At the PBEsol ΔSCF on r2SCAN+rVV10 geometries level, a C atom (bonded to 2 H, N and C; one of 2 alike) of intact adsorbed trimethyl(pyrrolidino)silane on hydroxylated anatase TiO₂(001) slab with 4.7 terminally bound OH per nm² of surface (areal coverage of 0.78 per square nanometer) (remark: its lab check passed, but had no case like this; the real surface's full reconstruction is left out; at best metastable, as a reacted form is lower) shows an E_B(C 1s) (adsorbate-free surface E_vac = 0, calibrated to one experimental line) of 290.44 eV.

According to LAK on r2SCAN geometries, an O atom (bonded to 4 Zn; 2.88 Å from the defect) at interstitial H (charge -1; as H on metal; nearest metals Zn at 1.7 Å, Zn at 1.7 Å, Ga at 2.9 Å, Zn at 3.2 Å and Zn at 3.2 Å) in a-GaZnO (Ga:Zn = 1:5) (remark: such values missed their lab check; a learned potential made the glass; usually not the lowest form at this charge) has a ¹⁷O NMR quadrupolar coupling parameter C_Q of -2.26 MHz.

At the r2SCAN on HSE06 geometries level, the Hf_Al-Si_Al associate in theta-Al₂O₃ (charge +1, spin 1/2, on the Al site with 4 O at a mean 1.77 Å and the Al site with 6 O at a mean 1.93 Å, about Cs symmetry, nucleus: Si with 4 O at 1.63 to 1.66 Å, part of the defect, 3.23 Å from the atom with the most spin) (remark: this charge is never the stable one; the isotropic part lacks core polarization) shows a ²⁹Si isotropic hf coupling (A_xx + A_yy + A_zz)/3 of -7.12 MHz and a ²⁹Si dipolar hyperfine coupling T (A∥ = a_iso + 2T) of -0.31 MHz.

At the ωB97M-V/SMD//B3LYP-D4 with no outer waters level, the neutral complex [Zr(C₆H₄NO₂)(OH)₃(H₂O)] in water (distorted octahedral, singlet, ligand bound by 1 carboxyl O and 1 ring N; ligand, in any protonation state: picolinate) shows a Wiberg bond index (WBI) for Zr–O(carboxyl) of 0.46, a Wiberg bond order between zirconium and the coordinated ring nitrogen of 0.30, a Zr–OH Wiberg bond index (min) of 0.86, a highest Wiberg bond index (WBI) between Zr and a hydroxide ligand of 0.89 and a Zr–OH2 Wiberg bond index of 0.26.

According to HSE06 on r2SCAN geometries, an O atom (bonded to 2 In and 1 Zn; 3.00 Å from the defect) at two interstitial H from a split H2 (charge 0; as one H on metal and a hydroxyl; the metals nearest to either H are In at 1.7 Å, Zn at 2.4 Å, Zn at 2.4 Å, In at 2.8 Å and Zn at 3.4 Å) in underdense amorphous InGaZnO₄ of density 4.75 g/cm³ (remark: such values missed their lab check; a learned potential made the glass; the structure isn't a minimum in HSE06) has a ¹⁷O NMR quadrupolar coupling parameter C_Q of 4.15 MHz.

At the DD-r2SCAN level, the Mg_Si-Si_N associate in β-Si₃N₄ (3-fold Si-coordinated N site, mean distance 1.74 Å, total magnetic moment 1 μB for q = +2 and 0 μB for q = +1, metastable configuration for q = +1) (remark: it has rearranged away from the named sites; a lower electronic state was found; other motions may carry the capture; such barriers missed their lab check, and real ones can be far lower) shows an E_b (Marcus), electron capture, q = +2 of 1.22 eV.

According to rev-vdW-DF2, the reaction SiH2Cl2* → SiH2Cl* + Cl* on Si-terminated CoSi2(111) precovered with 9.0 Cl per nm² (1.12 nm² cell) (remark: the barrier may be too high, as the path starts above the reactants' lowest state; may include a further rebuilding of the surface) has a transition-state Cl–Si bond length for the bond being broken of 2.75 Å, a ν_imag of the transition state (magnitude, slab frozen) of 88 cm^-1, a q_ads(TS), net Bader charge of -0.50 e and a ZPE difference between transition state and initial state of 0.00 eV.

According to HSE06 ΔSCF on r2SCAN geometries, a Zn atom (with a share of the trapped electrons; neighbours O at 1.96, 1.99 and 2.07 Å; nearest metal Ga at 2.55 Å; 1.65 Å from the defect) at an O vacancy (charge 0; the missing O was bonded to 1 Ga and 3 Zn; nearest metals Ga at 1.4 Å, Zn at 1.6 Å, Zn at 2.2 Å, Zn at 2.3 Å and Zn at 3.2 Å) in amorphous Ga-Zn oxide (Ga:Zn = 1:2) (remark: not checked against measurements; a learned potential made the glass) has a Zn 2p binding energy relative to the average for zinc in the defect-free film of -0.53 eV.

At the r2SCAN level, an O atom (bonded to 4 In; 2.50 Å from the defect) at an O vacancy holding one H (charge -1; as H on metal; the missing O was bonded to 4 In; nearest metals In at 2.0 Å, In at 2.2 Å, In at 2.3 Å, In at 2.4 Å and Zn at 3.3 Å) in amorphous In-Zn oxide (In:Zn = 5:1) (remark: such values missed their lab check; a learned potential made the glass; it may ionize in a larger cell; metals trap two of the electrons, and in HSE06 such forms are almost never as stable as charge +1) shows a ¹⁷O NMR quadrupolar coupling parameter C_Q of 1.84 MHz and an EFG asymmetry parameter η of 0.41.

At the LDA level, polar orthorhombic (Pca21) HfO₂ with La on 12.5% of the cation sites and compensating vacancies on 3.12% of the O sites (epitaxially strained to the (111) plane of the polar phase at +2% biaxial strain, in its own lowest-energy orientation, single Hf₂₈La₄O₆₂ SQS) (remark: not checked against measurements; the best-oriented polar phase is strongly distorted) shows a relative energy ΔE (vs. monoclinic film) of -13.1 meV per formula unit.

According to HSE06, the Sc_Si-Si_C associate in 4H-SiC (most stable configuration of each charge state) (remark: not checked against measurements) has a relaxation volume of the defect with charge 0 of 22.8 Å3, a slope of the defect formation energy versus biaxial strain in the (001) plane (tensile positive) for charge state 0 of -831 meV/% and a strain coefficient of the formation energy for uniaxial stress along [100], tension positive, charge state q = 0 of -329 meV/%.

At the r2SCAN level, N on Si's site with added H near the interface of pseudomorphic Si0.75Ge0.25 on Si(001) (0.3 Å into the Si from interface 1) (remark: one site in one model; not checked against measurements) shows a binding energy (positive if bound) relative to interstitial H 6.8 Å into the Si (Fermi level at the VBM of Si0.75Ge0.25) of 1.94 eV, a binding energy (positive if bound) relative to interstitial H 6.8 Å into the Si (Fermi level at mid-gap of Si0.75Ge0.25) of 2.22 eV and a binding energy (positive if bound) relative to interstitial H 6.8 Å into the Si (Fermi level at the CBM of Si0.75Ge0.25) of 1.80 eV.

At the r2SCAN level, an O atom (bonded to 2 In and 1 Zn at 1.98 to 2.25 Å) in amorphous In-Zn oxide (In:Zn = 2:1) (defect-free, quenched sample 7) (remark: such values missed their lab check; a learned potential made the glass) shows a ¹⁷O NMR quadrupolar coupling parameter C_Q of 3.73 MHz and an EFG asymmetry parameter η of 0.50.

At the ωB97X-D3(BJ) level, the insertion reaction CuCl + SiHCl → Cu(SiHCl₂) in the gas phase shows an entropy change of the reaction at 298 K and 1 bar of -149.0 J/(mol K) and a zero-point energy correction to the reaction enthalpy of 10.9 kJ mol⁻¹.

At the ωB97M-V//ωB97X-D3(BJ) level, the gas-phase dissociation TePhCl⁺ → TeCl⁺ + Ph (remark: not checked against measurements) shows an energy change on dissociation at 0 K of 3.63 eV.

According to HSE06, the Ga_Zr-v_O associate in monoclinic ZrO₂ (charge -2, spin 1/2, on the O site with 3 Zr at a mean 2.09 Å, about C1 symmetry, nucleus: Ga with 2 O at 1.93 to 2.14 Å, part of the defect, 2.99 Å from the atom with the most spin) (remark: the isotropic part lacks core polarization) has a smallest-magnitude principal value of the ⁶⁹Ga hyperfine tensor of -159 MHz, an intermediate-magnitude principal value of the ⁶⁹Ga hyperfine tensor of -190 MHz and a ⁶⁹Ga principal hyperfine coupling constant (largest in magnitude) of -194 MHz.